| Compound | Space group | Case | Theory | Remark | Result |
|---|---|---|---|---|---|
| orthorhombic W3Ge2Si4 | Fmm2, orthorhombic | - | TPSS | doubtful | density of states within about 0.2 eV of the Fermi level 0.113 states/eV per atom |
| hexagonal Ni6Si2Ge | P-6, hexagonal | - | GGA-PBEsol | - | density of states within about 0.2 eV of the Fermi level 0.312 states/eV per atom |
| tetragonal Cu-In-Ag compound CuInAg | I4mm, tetragonal | on the lattice of CuInSn | GGA-PBE | - | density of states within about 0.2 eV of the Fermi level 0.342 states/eV per atom |
| orthorhombic Ta-Nb-W-Mo compound TaNbW2Mo2 | Amm2, orthorhombic | -0.8% biaxial strain in the (100) plane | GGA-PBE | - | density of states within about 0.2 eV of the Fermi level 0.470 states/eV per atom |
| trigonal CdGe2SnTe5 | P3m1, trigonal | - | rev-vdW-DF2 | - | density of states within about 0.2 eV of the Fermi level 0.601 states/eV per atom |
| hexagonal Gd-Os-Pb compound GdOs3Pb2 | P6/mmm, hexagonal | at 3 GPa | GGA-PBEsol | - | density of states within about 0.2 eV of the Fermi level 1.257 states/eV per atom; spin polarisation near the Fermi level 5.77 %; largest spin moment on one atom 6.754 μB |
| Ni4Sn3Si | Pm | +3% biaxial strain in the (010) plane | GGA-PBEsol | - | density of states within about 0.2 eV of the Fermi level 0.326 states/eV per atom; energy relative to the unstrained cell 6.041 meV/atom; mean in-plane stress, positive in tension 2.050 GPa |
| trigonal NbSnS2Se2 | P3m1, trigonal | +1.6% biaxial strain in the (0001) plane | rev-vdW-DF2 | - | density of states within about 0.2 eV of the Fermi level 0.456 states/eV per atom; energy relative to the unstrained cell 5.204 meV/atom; mean in-plane stress, positive in tension 2.258 GPa |